Within MACE-MPA-0 (machine-learned potential), monoclinic ordered ScP0.5Sb0.5 (C2/m, no. 12) is found to have a highest zone-centre vibration of the computed cell of 307.9 cm⁻¹. Within PBEsol, substitutional Br on the Cl site in cubic Rb2NbCl6 (Fm-3m, no. 225) (site fraction 1/24) is found to have a density of states within about 0.4 eV of the Fermi level of 0.767 states/eV per atom. Within MACE-MPA-0 (machine-learned potential), substitutional vanadium on the Co site in L21 Co2FeAl (site fraction 1/16) is found to have a substitution energy of 0.88 eV. Within PBEsol, a neutral vacant Ga site (site 2 of 2) in orthorhombic ordered BaIn0.5Ga1.5 (Fmmm, no. 69) (24 atoms/cell) is found to have a density of states within about 0.4 eV of the Fermi level of 0.671 states/eV per atom. orthorhombic MgCuHfO4 (Imma, no. 74) was studied in PBEsol+DMFT, where its largest lasting moment of a d shell in the paramagnet equals 0.957 μB and its largest instantaneous moment of a d shell equals 0.985 μB. tetragonal Sc4ZrNi5 (P4/mmm, no. 123) was studied in MACE-MPA-0 (machine-learned potential), where its volume equals 16.2 Å³ per atom. Within PBEsol, trigonal KCdBiCl6 (P312, no. 149) is found to have a bulk modulus of 14 GPa. Substitutional Zn on the As site in cubic Cu3AsS4 (P-43m, no. 215) (site fraction 1/8) was studied in optB88-vdW (remark: doubtful: it includes the strain energy of another functional's geometry), where its substitution energy equals -0.94 eV.